First-principles data

SnSi3 (space group P-4m2, no. 115), in the GeSi3 lattice / DFT-LDA / mean nearest-neighbour distance 2.325 Å / mean distance d_avg of the 4 nearest atoms from the Sn site 2.449 Å
BeVMn (space group Ama2, no. 40), +1.5% (001) biaxial strain, out-of-plane dimension fixed / GGA-PBEsol / mean nearest-neighbour distance 2.332 Å / shortest Mn–neighbor distance in the first coordination shell 2.213 Å / largest Mn–ligand distance in the first coordination shell 2.693 Å
CaLaRu2O6 (space group Fm-3m, no. 225), in the BaLaRu2O6 lattice / GGA-PBE / mean nearest-neighbour distance 2.172 Å / mean distance d_avg of the 12 nearest atoms from the Ca site 2.836 Å
rock-salt TaC (space group Fm-3m, no. 225), uniaxial ε_[001] = +3%, ε⊥ = 0 / GGA-PBEsol / mean nearest-neighbour distance 2.222 Å / shortest C–neighbor distance in the first coordination shell 2.222 Å / largest C–ligand distance in the first coordination shell 2.288 Å
antifluorite Na2S (space group Fm-3m, no. 225), +1% (001) biaxial strain, out-of-plane dimension fixed / GGA-PBE / mean nearest-neighbour distance 2.859 Å / shortest Na–neighbor distance in the first coordination shell 2.859 Å / largest Na–ligand distance in the first coordination shell 2.859 Å
CdMgC2S6 (space group R-3, no. 148), +1% (0001) biaxial strain, out-of-plane dimension fixed / r2SCAN meta-GGA / mean nearest-neighbour distance 1.901 Å / shortest Mg–neighbor distance in the first coordination shell 2.615 Å / largest Mg–ligand distance in the first coordination shell 2.615 Å
Sn2SeTe (space group R-3m, no. 166), in the Ge2SeTe lattice / GGA-PBEsol / mean nearest-neighbour distance 2.829 Å / mean distance d_avg of the 6 nearest atoms from the Sn site 2.864 Å
AlInSiGeO7 (space group P1, no. 1), in the ScInSiGeO7 lattice / GGA-PBE / mean nearest-neighbour distance 1.784 Å / mean distance d_avg of the 6 nearest atoms from the Al site 2.035 Å
Tl2Al2SSe3 (space group P3m1, no. 156), uniaxial ε_[1-100] = -2.4%, ε⊥ = 0 / PBE+D3(BJ) / mean nearest-neighbour distance 2.537 Å / shortest Al–neighbor distance in the first coordination shell 2.452 Å / largest Al–ligand distance in the first coordination shell 2.634 Å
Pb2HfTiO6 (space group Fm-3m, no. 225), +2% (001) biaxial strain, out-of-plane dimension fixed / r2SCAN meta-GGA / mean nearest-neighbour distance 2.173 Å / shortest Ti–neighbor distance in the first coordination shell 1.959 Å / largest Ti–ligand distance in the first coordination shell 2.009 Å
CdZnSe2 (space group R3m, no. 160), +4.5% (0001) biaxial strain, out-of-plane dimension fixed / GGA-PBEsol / mean nearest-neighbour distance 2.552 Å / shortest Zn–neighbor distance in the first coordination shell 2.472 Å / largest Zn–ligand distance in the first coordination shell 2.596 Å
GeBi4Te7 (space group P-3m1), +3% biaxial strain in the (0001) plane, other dimensions held / rev-vdW-DF2 / mean nearest-neighbour distance 3.123 Å / shortest Ge–neighbor distance in the first coordination shell 3.084 Å / largest Ge–ligand distance in the first coordination shell 3.084 Å
ZnSe (space group F-43m, no. 216), in the ZnS lattice / GGA-PBEsol / mean nearest-neighbour distance 2.319 Å / mean distance d_avg of the 4 nearest atoms from the Se site 2.319 Å
Tl3SbS3 (space group R3m), +2.25% uniaxial strain along [11-20], other dimensions held / GGA-PBEsol / mean nearest-neighbour distance 2.687 Å / shortest Sb–neighbor distance in the first coordination shell 2.456 Å / largest Sb–ligand distance in the first coordination shell 2.459 Å
InGaAsSb (space group Pmm2), +2.4% uniaxial strain along [100], other dimensions held / GGA-PBE / mean nearest-neighbour distance 2.651 Å / shortest Sb–neighbor distance in the first coordination shell 2.690 Å / largest Sb–ligand distance in the first coordination shell 2.845 Å
Pd3Ni5 (space group P2/m, no. 10), applied [100]–[010] shear of +0.75% / GGA-PBEsol / mean nearest-neighbour distance 2.514 Å / shortest Ni–neighbor distance in the first coordination shell 2.485 Å / largest Ni–ligand distance in the first coordination shell 2.723 Å
HfZr2NbO8 (space group P-4m2), -3% biaxial strain in the (110) plane, other dimensions held / GGA-PBEsol / mean nearest-neighbour distance 2.060 Å / shortest Zr–neighbor distance in the first coordination shell 2.069 Å / largest Zr–ligand distance in the first coordination shell 2.071 Å
InAlAsN (space group Pmm2, no. 25), +1.5% (001) biaxial strain, out-of-plane dimension fixed / GGA-PBE / mean nearest-neighbour distance 2.166 Å / shortest Al–neighbor distance in the first coordination shell 1.918 Å / largest Al–ligand distance in the first coordination shell 1.918 Å
Al4P3As (space group Amm2, no. 38), -3.6% (001) biaxial strain, out-of-plane dimension fixed / DFT-LDA / mean nearest-neighbour distance 2.311 Å / shortest As–neighbor distance in the first coordination shell 2.356 Å / largest As–ligand distance in the first coordination shell 2.363 Å
Hg4S2TeSe (space group P-4m2, no. 115), +3.6% (110) biaxial strain, out-of-plane dimension fixed / GGA-PBEsol / mean nearest-neighbour distance 2.677 Å / shortest Te–neighbor distance in the first coordination shell 2.846 Å / largest Te–ligand distance in the first coordination shell 2.850 Å
Hf3ZrN4 (space group Cmmm, no. 65), uniaxial ε_[001] = +1.5%, ε⊥ = 0 / GGA-PBE / mean nearest-neighbour distance 2.263 Å / shortest Zr–neighbor distance in the first coordination shell 2.309 Å / largest Zr–ligand distance in the first coordination shell 2.327 Å
W2Se3Te (space group P3m1, no. 156), +2% (0001) biaxial strain, out-of-plane dimension fixed / PBE+D3(BJ) / mean nearest-neighbour distance 2.584 Å / shortest Se–neighbor distance in the first coordination shell 2.551 Å / largest Se–ligand distance in the first coordination shell 2.562 Å
TaNb4N5 (space group P-6m2, no. 187), uniaxial ε_[11-20] = +2%, ε⊥ = 0 / r2SCAN meta-GGA / mean nearest-neighbour distance 2.230 Å / shortest Ta–neighbor distance in the first coordination shell 2.226 Å / largest Ta–ligand distance in the first coordination shell 2.243 Å
TiVO4 (space group Pc, no. 7), uniaxial ε_[010] = -2.25%, ε⊥ = 0 / GGA-PBEsol (remark: doubtful: the cell's symmetry or starting geometry may have kept it from a lower structure) / mean nearest-neighbour distance 1.901 Å / shortest Ti–neighbor distance in the first coordination shell 1.935 Å / largest Ti–ligand distance in the first coordination shell 1.960 Å